Q: What does HSE06 with spin–orbit coupling give for mobile electrons in Ga2Te4Zn (P-42m)?
A: The highest power factor over relaxation time (300 K) is 6.5 ×10¹⁰ W/(m K² s), the highest power factor over relaxation time (600 K) is 20 ×10¹⁰ W/(m K² s) and the highest power factor over relaxation time (900 K) is 38 ×10¹⁰ W/(m K² s).

Q: What does HSE06 with spin–orbit coupling give for electrons in Rb2SiS3 (C2/m)?
A: The highest power factor over relaxation time (300 K) is 4.9 ×10¹⁰ W/(m K² s), the highest power factor over relaxation time (600 K) is 13 ×10¹⁰ W/(m K² s) and the highest power factor over relaxation time (900 K) is 19 ×10¹⁰ W/(m K² s).

Task: estimate the r²SCAN with spin–orbit coupling result for mobile electrons in cubic perovskite CdCsF3.
Answer: highest power factor over relaxation time (300 K) 2.7 ×10¹⁰ W/(m K² s), highest power factor over relaxation time (600 K) 7.6 ×10¹⁰ W/(m K² s) and highest power factor over relaxation time (900 K) 14 ×10¹⁰ W/(m K² s)

Q: What does r²SCAN with spin–orbit coupling give for mobile electrons in BaFNSr (R3m)?
A: The highest power factor over relaxation time (300 K) is 14 ×10¹⁰ W/(m K² s), the highest power factor over relaxation time (600 K) is 41 ×10¹⁰ W/(m K² s) and the highest power factor over relaxation time (900 K) is 72 ×10¹⁰ W/(m K² s).

Task: estimate the r²SCAN with spin–orbit coupling result for mobile electrons in BiO4Ta (Pnc2).
Answer: highest power factor over relaxation time (300 K) 15 ×10¹⁰ W/(m K² s), highest power factor over relaxation time (600 K) 27 ×10¹⁰ W/(m K² s) and highest power factor over relaxation time (900 K) 34 ×10¹⁰ W/(m K² s)

Task: estimate the HSE06 with spin–orbit coupling result for mobile electrons in BaBi2CaMg (Cmc2_1).
Answer: highest power factor over relaxation time (with a coefficient of at least 100 microvolt per K, 600 K) 9.3 ×10¹⁰ W/(m K² s) and highest power factor over relaxation time (with a coefficient of at least 100 microvolt per K, 900 K) 18 ×10¹⁰ W/(m K² s)

Task: estimate the r²SCAN with spin–orbit coupling result for mobile electrons in AgCl6Cs2Sb double perovskite.
Answer: highest power factor over relaxation time (300 K) 10 ×10¹⁰ W/(m K² s), highest power factor over relaxation time (600 K) 27 ×10¹⁰ W/(m K² s) and highest power factor over relaxation time (900 K) 45 ×10¹⁰ W/(m K² s)

Q: What does r²SCAN with spin–orbit coupling give for electrons in Zn2SiS4 (I-42m)?
A: The highest power factor over relaxation time (300 K) is 12 ×10¹⁰ W/(m K² s), the highest power factor over relaxation time (600 K) is 36 ×10¹⁰ W/(m K² s) and the highest power factor over relaxation time (900 K) is 63 ×10¹⁰ W/(m K² s).

Q: What does r²SCAN with spin–orbit coupling give for hole transport in MgO4W (P2/c)?
A: The highest power factor over relaxation time (300 K) is 11 ×10¹⁰ W/(m K² s), the highest power factor over relaxation time (600 K) is 27 ×10¹⁰ W/(m K² s) and the highest power factor over relaxation time (900 K) is 38 ×10¹⁰ W/(m K² s).

Q: What does DFT-HSE06 give for hole transport in β-La2O6W (P2_12_12_1) (remark: The holes are so heavy that they may hop rather than move in bands, which the calculation assumes)?
A: The highest power factor over relaxation time (300 K) is 5.9 ×10¹⁰ W/(m K² s), the highest power factor over relaxation time (600 K) is 6.1 ×10¹⁰ W/(m K² s) and the highest power factor over relaxation time (900 K) is 6.5 ×10¹⁰ W/(m K² s).

Task: estimate the r²SCAN with spin–orbit coupling result for hole transport in Cu3NbS3Se (R3m).
Answer: highest power factor over relaxation time (300 K) 14 ×10¹⁰ W/(m K² s), highest power factor over relaxation time (600 K) 36 ×10¹⁰ W/(m K² s) and highest power factor over relaxation time (900 K) 52 ×10¹⁰ W/(m K² s)

Task: estimate the r²SCAN with spin–orbit coupling result for hole transport in elpasolite F6GaKRb2 (remark: The holes are so heavy that they may hop rather than move in bands, which the calculation assumes).
Answer: highest power factor over relaxation time (300 K) 16 ×10¹⁰ W/(m K² s), highest power factor over relaxation time (600 K) 15 ×10¹⁰ W/(m K² s) and highest power factor over relaxation time (900 K) 13 ×10¹⁰ W/(m K² s)

Task: estimate the HSE06 with spin–orbit coupling result for mobile electrons in Mg2SeTe (I-42d).
Answer: highest power factor over relaxation time (300 K) 4.9 ×10¹⁰ W/(m K² s), highest power factor over relaxation time (600 K) 16 ×10¹⁰ W/(m K² s) and highest power factor over relaxation time (900 K) 31 ×10¹⁰ W/(m K² s)

Q: What does HSE06 with spin–orbit coupling give for electrons in costibite CoSbS (Pmn21)?
A: The highest power factor over relaxation time (with a coefficient of at least 100 microvolt per K, 300 K) is 9.3 ×10¹⁰ W/(m K² s).

Task: estimate the HSE06 with spin–orbit coupling result for mobile electrons in Ag4Se4Zr (I-42m).
Answer: highest power factor over relaxation time (300 K) 2.4 ×10¹⁰ W/(m K² s), highest power factor over relaxation time (600 K) 6.6 ×10¹⁰ W/(m K² s) and highest power factor over relaxation time (900 K) 12 ×10¹⁰ W/(m K² s)

Q: What does r²SCAN with spin–orbit coupling give for electrons in NaZn(CO3)(OH) (Pc)?
A: The highest power factor over relaxation time (300 K) is 3.0 ×10¹⁰ W/(m K² s), the highest power factor over relaxation time (600 K) is 8.4 ×10¹⁰ W/(m K² s) and the highest power factor over relaxation time (900 K) is 15 ×10¹⁰ W/(m K² s).

Task: estimate the r²SCAN with spin–orbit coupling result for hole transport in Bi2ClO4Y (P4/mmm).
Answer: highest power factor over relaxation time (300 K) 11 ×10¹⁰ W/(m K² s), highest power factor over relaxation time (600 K) 34 ×10¹⁰ W/(m K² s) and highest power factor over relaxation time (900 K) 52 ×10¹⁰ W/(m K² s)

Task: estimate the r²SCAN with spin–orbit coupling result for holes in Ag3GeF7 (Cm) (remark: The undoped crystal's own electrons and holes change the coefficient by 10 μV/K or more up to 10¹⁹ per cm³ at 900 K, and the second set's often at heavier doping and lower temperature too. Those values hang on the gap, and on giving electrons and holes the same relaxation time. r2SCAN usually makes a gap too narrow. HSE06 gives these bands a gap of 2.51 eV; The holes are so heavy that they may hop rather than move in bands, which the calculation assumes).
Answer: highest power factor over relaxation time (300 K) 11 ×10¹⁰ W/(m K² s), highest power factor over relaxation time (600 K) 13 ×10¹⁰ W/(m K² s) and highest power factor over relaxation time (900 K) 11 ×10¹⁰ W/(m K² s)

Q: What does HSE06 with spin–orbit coupling give for mobile electrons in Cu2Se3Te (Cc)?
A: The highest power factor over relaxation time (with a coefficient of at least 100 microvolt per K, 300 K) is 4.3 ×10¹⁰ W/(m K² s).

Task: estimate the HSE06 with spin–orbit coupling result for electrons in Ti4SnO10 (P-1).
Answer: highest power factor over relaxation time (300 K) 8.0 ×10¹⁰ W/(m K² s), highest power factor over relaxation time (600 K) 22 ×10¹⁰ W/(m K² s) and highest power factor over relaxation time (900 K) 33 ×10¹⁰ W/(m K² s)

Task: estimate the HSE06 with spin–orbit coupling result for electrons in delafossite CuInO2 (R-3m).
Answer: highest power factor over relaxation time (300 K) 2.8 ×10¹⁰ W/(m K² s), highest power factor over relaxation time (600 K) 8.0 ×10¹⁰ W/(m K² s) and highest power factor over relaxation time (900 K) 14 ×10¹⁰ W/(m K² s)

Q: What does r²SCAN with spin–orbit coupling give for mobile electrons in Ag3NbS2Se2 (Cmm2)?
A: The highest power factor over relaxation time (300 K) is 13 ×10¹⁰ W/(m K² s), the highest power factor over relaxation time (600 K) is 21 ×10¹⁰ W/(m K² s) and the highest power factor over relaxation time (900 K) is 21 ×10¹⁰ W/(m K² s).

Task: estimate the HSE06 with spin–orbit coupling result for mobile electrons in Ba4OSn2 (P2_1/m).
Answer: highest power factor over relaxation time (300 K) 6.9 ×10¹⁰ W/(m K² s), highest power factor over relaxation time (600 K) 14 ×10¹⁰ W/(m K² s) and highest power factor over relaxation time (900 K) 17 ×10¹⁰ W/(m K² s)

Task: estimate the HSE06 with spin–orbit coupling result for holes in BaSrAg2Se2F2 (P4mm).
Answer: highest power factor over relaxation time (with a coefficient of at least 100 microvolt per K, 300 K) 5.6 ×10¹⁰ W/(m K² s)